C14H8S2 (P21/c) | r2SCAN+rVV10 shifted to the HSE06 gap | threshold energy for direct absorption of 1 per micrometer: 3.38 eV | theoretical absorption edge offset above Eg: 0.01 eV | threshold energy for direct absorption of 10 per micrometer: 3.48 eV | coefficient of direct absorption for 589 nm light: 0.00 per μm | ideal solar cell efficiency η (thickness L = 0.5 μm, direct absorption): 1.8 %
trigonal SnBiLaO₆ (P3̄1c, #163) | r2SCAN shifted to the HSE06 gap | threshold energy for direct absorption of 1 per micrometer: 3.89 eV | theoretical absorption edge offset above Eg: 0.28 eV | threshold energy for direct absorption of 10 per micrometer: 4.28 eV | coefficient of direct absorption for 589 nm light: 0.00 per μm | ideal solar cell efficiency η (thickness L = 0.5 μm, direct absorption): 0.2 %
Li2GdIO6 (R-3) | r2SCAN shifted to the HSE06 gap | threshold energy for direct absorption of 1 per micrometer: 5.11 eV | theoretical absorption edge offset above Eg: 0.36 eV | threshold energy for direct absorption of 10 per micrometer: 5.78 eV | coefficient of direct absorption for 589 nm light: 0.00 per μm | ideal solar cell efficiency η (thickness L = 0.5 μm, direct absorption): 0.0 %
trigonal SnKCsF₆ (P312, #149) | r2SCAN shifted to the HSE06 gap | threshold energy for direct absorption of 1 per micrometer: 8.28 eV | theoretical absorption edge offset above Eg: 0.45 eV | threshold energy for direct absorption of 10 per micrometer: 8.62 eV | coefficient of direct absorption for 589 nm light: 0.00 per μm | ideal solar cell efficiency η (thickness L = 0.5 μm, direct absorption): 0.0 %
molybdic oxide-II (P2₁/m, #11) | r2SCAN+rVV10 shifted to the HSE06 gap | threshold energy for direct absorption of 1 per micrometer: 4.23 eV | theoretical absorption edge offset above Eg: 0.94 eV | threshold energy for direct absorption of 10 per micrometer: 4.43 eV | coefficient of direct absorption for 589 nm light: 0.00 per μm | ideal solar cell efficiency η (thickness L = 0.5 μm, direct absorption): 0.0 %
K2SeF6 (P-3m1) | r2SCAN shifted to the HSE06 gap | threshold energy for direct absorption of 1 per micrometer: 5.73 eV | theoretical absorption edge offset above Eg: 0.48 eV | threshold energy for direct absorption of 10 per micrometer: 5.74 eV | coefficient of direct absorption for 589 nm light: 0.00 per μm | ideal solar cell efficiency η (thickness L = 0.5 μm, direct absorption): 0.0 %
rhombohedral NpPa₂O₇ (R3̄m, #166) | r2SCAN shifted to the HSE06 gap | threshold energy for direct absorption of 1 per micrometer: 3.26 eV | theoretical absorption edge offset above Eg: 0.09 eV | threshold energy for direct absorption of 10 per micrometer: 3.49 eV | coefficient of direct absorption for 589 nm light: 0.00 per μm | ideal solar cell efficiency η (thickness L = 0.5 μm, direct absorption): 2.5 %
orthorhombic BH₃Se (Pmc2₁, #26) | r2SCAN+rVV10 shifted to the HSE06 gap | threshold energy for direct absorption of 1 per micrometer: 5.83 eV | theoretical absorption edge offset above Eg: 0.37 eV | threshold energy for direct absorption of 10 per micrometer: 6.07 eV | coefficient of direct absorption for 589 nm light: 0.00 per μm | ideal solar cell efficiency η (thickness L = 0.5 μm, direct absorption): 0.0 %